DFT-HSE06 predicts that ordered RbTa0.5Nb0.5O3 (space group R3m) (on the lattice of K2TaNbO6) has a theoretical band gap of 3.13 eV. SevenNet-0 (machine-learned potential) gives ordered LiPbP0.5Sb0.5 (space group R3m) a polycrystalline shear modulus in the Voigt-Reuss-Hill approximation of 3.45 GPa, an isotropic Young's modulus in the Voigt–Reuss–Hill (VRH) scheme of 9.99 GPa, a C11 of 39.35 GPa, a C12 of 21.28 GPa, a C13 of 28.91 GPa and a C33 of 41.52 GPa. DFT-r2SCAN predicts that TaMo3Ni2 (space group Fmm2) has a minimum optical phonon frequency ω_min at the Γ point (imaginary modes negative) of 105.3 1/cm. DFT-HSE06 predicts that Ga2AlAs3 (space group P3m1) (+1.2% biaxial strain in the (0001) plane) has an a of 4.057 Å, a c-axis lattice parameter of 19.70 Å, a theoretical density of 4.627 g/cm^3, a mean NN distance of 2.474 Å, a distance from aluminum to the closest atom in its first coordination shell of 2.474 Å and a maximum distance from Al to its first-shell neighbors of 2.474 Å.